Computed values

* β1-NiZn(110), 7.7 Å slab: PBE surface energy γ 1.60 J m-2
* orthorhombic MgSiN2 (Pna21): r2SCAN (remark: doubtful: it includes the strain energy of another functional's geometry) E_f -1.37 eV per atom
* rhombohedral Nb3V3Ga2 (R32): PBE crystallographic density D_x 7.587 g/cm3, average nearest-neighbor distance ⟨d_NN⟩ 2.565 Å, unit-cell parameter a 7.066 Å, lattice parameter c 8.672 Å, V–neighbour distance averaged over the 14 closest atoms 2.901 Å, Nb–neighbour distance averaged over the 14 closest atoms 2.909 Å
* monoclinic K2La2Si3CO12 (Pm): PBEsol volume 15.3 Å³/atom
* tetragonal PtSe (P42/mmc), Sb_Se center, 1/16 substitution: r²SCAN+SOC mean density of states in a window of roughly ±0.4 eV centred on E_F 0.399 states/eV per atom
* Bi4Sb2S9, isolated sheet: HSEsol electron affinity 5.18 eV
* trigonal Cd3Hg3Se5Te (P3m1): r2SCAN unit-cell parameter a 4.407 Å, lattice parameter c 21.61 Å
* LiMoC2 (R-3m), W substituting for Mo, 1 in 7: r2SCAN mean density of states in a window of roughly ±0.4 eV centred on E_F 0.344 states/eV per atom
* tetragonal Zn2C (P42/mnm): PBEsol+D3(BJ) mean density of states in a window of roughly ±0.2 eV centred on E_F 0.097 states/eV per atom
* monoclinic Bi2InSbTe6 (Cm), Te_Bi⁰ center (site 1 of 2), relative to the pure elements, supercell of 30 atoms: PET-OMat-S (machine-learned potential) (remark: doubtful: it includes the strain energy of another functional's geometry) energy of formation 0.74 eV
* cuprite-type Ag2O, Cl_O center, 1/8 substitution: PBE (remark: doubtful) energy of substitution 0.92 eV
* trigonal PdInSn(11-20) (P3m1), 5.1 Å slab: revPBE WF 4.08 eV
* orthorhombic SnGeSi4(100) (Imm2), 8.1 Å film with H-terminated surfaces: HSE06@PBE ionisation energy 4.82 eV
* Cu2As (P4/nmm), (100) surface, 9.4 Å film: PBE mean density of states in a window of roughly ±0.2 eV centred on E_F 0.304 states/eV per atom
* triclinic Ca4Zr4S7O5 (P1): r2SCAN (remark: doubtful: it includes the strain energy of another functional's geometry) E_f -2.59 eV per atom
* hexagonal Ba3SrH6N2Se12 (P-6), P_Se center (2-fold site), 1/12 substitution: PBE net spin magnetization integrated over the cell 1 μB, maximum local spin moment 0.145 μB
* monoclinic Ba3LaAs2 (C2/m), Ag_As center, 1/10 substitution: PBEsol mean density of states in a window of roughly ±0.4 eV centred on E_F 0.905 states/eV per atom
* triclinic SrCdAs2O7 (P-1): LDA calculated electronic band gap 2.42 eV
* ordered Hf0.75Zr0.25S2, isolated sheet: r2SCAN (remark: doubtful) m_e* 0.50 m_0
* HfTiS2Se2 (Pm), sheet, 1 layer: PBEsol (remark: doubtful: it includes the strain energy of another functional's geometry) E_f -1.37 eV per atom
* tetragonal Ta2Se(100) (P4/nmm), 5.0 Å slab: PBEsol mean density of states in a window of roughly ±0.2 eV centred on E_F 0.671 states/eV per atom
* rhombohedral NaNCO(11-20) (R3m), 3.5 Å slab: HSE06@PBE ionisation energy 7.63 eV
* tetragonal ordered In0.8Al0.2Sb (I-4): PBE+SOC (remark: doubtful: it includes the strain energy of another functional's geometry) E_f -0.15 eV per atom
* tetragonal ordered Si0.375Ge0.625 (P-42m), V_Si⁰ center (site 1 of 2), (001) biaxial strain ε = -1%, 32-atom cell, Si-rich limit: MACE-MPA-0 (machine-learned potential) energy of formation 1.93 eV
* trigonal Zn2PI(11-20) (P3m1), 8.1 Å slab: PBEsol ionisation energy 5.40 eV
* 3R graphite (C), Si_C center, 1/32 substitution: rev-vdW-DF2 unit-cell parameter a 2.500 Å, lattice parameter c 10.18 Å, avg. dopant–NN distance (3 neighbors) 1.709 Å, volumetric strain based on volume per atom 5.566 %
* cubic ReSTe(001) (F-43m), 5.0 Å slab: PBEsol WF 4.81 eV
* cubic SrTiO3, Y_Sr center, 1/8 substitution: r2SCAN energy of substitution -0.09 eV
* Ti8C5 (R-3m): r²SCAN+D3(BJ) (remark: doubtful: the average over energy may be far from the value at the Fermi level itself, and can even change the other way) mean density of states in a window of roughly ±0.4 eV centred on E_F 0.460 states/eV per atom
* trigonal SiSSe (P3m1), isolated sheet, N = 2 layers: optB88-vdW (remark: doubtful) ionisation energy 6.25 eV
* rhombohedral ordered Sn0.5Ge0.25Si0.25 (R3m), Si_Sn⁰ center (next to 1 Si and 3 Sn), cell size N_atoms = 28: PBEsol mean density of states in a window of roughly ±0.4 eV centred on E_F 0.190 states/eV per atom
* cubic BAs(110) (F-43m), 20.4 Å slab: PBE+D3(BJ) electron affinity 4.55 eV